{"formula": "amorphous HfO2 with 6.7 OH per 100 Å² of surface", "case": "reaction [C4H9S]* + InMe3 → Me* + [C4H9S]InMe2 (InMe3 = trimethylindium) at a full inhibitor layer of butanethiol (bound by BuSH + OH* → C4H9S* + H2O; 3.3 per nm²), cell footprint 1.19 nm², gas pressure set to 10 Pa", "xc": "transition-state theory on rev-vdW-DF2//r2SCAN+rVV10", "remark": "not checked against measurements; from a constrained structure, not a true saddle; one patch of a glass that a learned potential made; the products lie above the transition state; the separated products may be too high; with estimated vibrations", "log10 of the net rate per site in s⁻¹, ignoring competing reactions (150 °C)": -3.5, "log10 of the net rate per site in s⁻¹, ignoring competing reactions (250 °C)": -3.2, "log10 of the net rate per site in s⁻¹, ignoring competing reactions (350 °C)": -3.0}